{"formula": "threefold vacancy beside Sc in polar HfO2 at Δμ(O) = −2.6 eV", "xc": "VASP (HSE06 single points, Freysoldt)", "relaxation energy of the first electron [eV]": 1.14, "optical depth of the first electron [eV]": 3.24, "binding energy [eV]": 0.906}
{"formula": "fourfold vacancy beside Mg in Y2O3 at Δμ(O) = −4.5 eV", "xc": "VASP (PBEsol, Makov-Payne)", "relaxation energy of the first electron [eV]": 0.866, "optical depth of the first electron [eV]": 2.24, "binding energy [eV]": 1.39}
{"formula": "fourfold-coordinated vacancy in ZrO2 at Δμ(O) = −2 eV", "xc": "VASP (PBEsol, Makov-Payne)", "relaxation energy of the first electron [eV]": 0.976, "optical depth of the first electron [eV]": 2.40, "correlation energy U [eV]": 0.334, "binding energy [eV]": 0.000}